Computed values

Compound  Symmetry  Case  Functional  Remark  Result
La3Ga2  #139  biaxial ε∥ = +3%, (001) plane  AM05  -  average volume per atom 27.3 Å³ per atom
MnZn2CoSe4  #111  -  DFT (PBEsol)  doubtful  average volume per atom 21.2 Å³ per atom
TiPtO4  #109  constrained to the SnPtO4 lattice  DFT (r2SCAN)  -  theoretical energy band gap 0.83 eV
Pt5CdP  #123  -  PET-OMat-S (machine-learned potential)  without LO-TO splitting  highest-frequency Γ mode without LO–TO splitting 306 cm-1
RbKSb2F8  C2  -  DFT (r2SCAN)  -  static relative permittivity 6.5
MgZrRhIn  #216  -  DFT (PBEsol)  -  near-Fermi-level density of states (DOS, window half-width ≈ 0.2 eV) 0.527 states/eV per atom; mean Fermi speed 3.659 10⁵ m/s; G_VRH 29.97 GPa; polycrystalline Young's modulus (Hill) 82.85 GPa; second-order elastic constant C11 135.5 GPa; second-order elastic constant C12 108.2 GPa
Nb3WMo4  #123  -  DFT (r2SCAN)  -  minimum optical phonon frequency ω_min at the Γ point (imaginary modes negative) 62.83 cm-1
Sc2AuAl3  #166  -  DFT (PBEsol)  -  room-temperature resistivity 20.6 μΩ·cm
CuCd2GaSe4  #82  -  DFT (LDA)  -  average volume per atom 24.1 Å³ per atom
Al2BiSbO8  #65  -  hybrid DFT (HSE06)  -  average volume per atom 10.6 Å³ per atom
ScInAlN3  #156  -  hybrid DFT (HSE06)  -  E_f -0.97 eV atom⁻¹
BaAu2Cu3  P6/mmm  -  DFT (r2SCAN)  -  average volume per atom 19.1 Å³ per atom
Na2ScO6Cl  #148  -  MS2  -  average volume per atom 10.1 Å³ per atom
In3GaAsBi3  R3m  -  hybrid DFT (HSE06)  -  theoretical energy band gap 0.00 eV
Ca2Zn4AlGa3  C222  -  PET-OMAD-S (machine-learned potential)  -  E_f -0.34 eV atom⁻¹
Sb4AsPS4  #8  -  rVV10  -  G_VRH 19.60 GPa; polycrystalline Young's modulus (Hill) 49.30 GPa; maximum zone-centre vibrational frequency of the computational cell 330.3 cm-1; mixing energy relative to Sb2AsS2 and Sb2PS2 in the C2/m structure 4.097 meV atom⁻¹; Hill-averaged Poisson ratio 0.258